Computed values

[r²SCAN+U] Ni0.5Zn0.5TiO3 (R-3), disordered solid solution: average Ni–O bond length = 2.08 Å, average Zn–O bond length = 2.12 Å
[DFT-r2SCAN] Ni7B3 (0001) (P63mc), terminated by Ni (out of 4 Ni) over 3 B: electron work function = 4.67 eV
[DFT-HSE06] hexagonal lanthanum(III) oxide, substitutional Zr impurity at the La site paired with a substitutional Ge impurity at the La site (remark: Ge_La–Zr_La(0) has rearranged away from the named sites; the host may rearrange around Ge_La–Zr_La(0); a level of Zr_La(0) may be missing): association energy (neutral pair from neutral constituents, > 0 is attractive) = 2.56 eV
[r²SCAN+U] BaCoF5 (100) (P212121), terminated by F over F (out of CoF), Ba, Co (out of CoF) and F, from the bulk band edges: electron affinity = 5.56 eV